| compound | system | functional | remark | result |
|---|---|---|---|---|
| amorphous carbon-doped silicon oxide (SiCOH) with a methyl/Si molar ratio of two thirds (represented by Si27C18O45H54) | one N2 molecule, lowest-energy site in one cell, centered 2.66 Å from the nearest atom of the pristine glass, shortest contact N–H 2.67 Å | r²SCAN on r²SCAN+rVV10 geometries | not checked against measurements; the glass is a bond-switching model | solution energy (from the free gas, negative if bound) 0.02 eV |
| low-density non-crystalline InGaZnO4 (mass density 5.24 g/cm³) | O atom (bonded to 2 In and 1 Ga; to 3 In and 1 Ga without the defect; 3.40 Å from the defect) at an O vacancy (charge +2; the missing O was bonded to 1 In, 2 Ga and 1 Zn; nearest metals Ga at 1.9 Å, Ga at 2.0 Å, Zn at 2.1 Å, In at 2.5 Å and Zn at 3.7 Å) | HSE06 on r²SCAN geometries | such values missed their lab check; a learned potential made the glass; includes a lasting rearrangement of the glass | quadrupole coupling C_Q of ¹⁷O 5.32 MHz |
| aqueous-phase reaction between H3PO4 and Si(OH)3(OBF2) forming P(O)(OH)2(OBF2) and Si(OH)4 | in pure water, 1 M undissociated molecules, continuum solvation only | PBE0-D3(BJ)/SMD//B3LYP-D4 | checked against only a few measurements | Gibbs energy of reaction at 25 °C 18.5 kJ/mol |
| gaseous PH2(NCO) | name: (isocyanato)phosphine | ωB97M-V//ωB97X-D3(BJ) | - | P 3p share of the extra electron's orbital in the fragmented anion 72 %; N 2p share of the extra electron's orbital in the fragmented anion 13 %; O 2p share of the extra electron's orbital in the fragmented anion 6 %; root-mean-square radius of the extra electron's orbital in the fragmented anion 2.0 Å |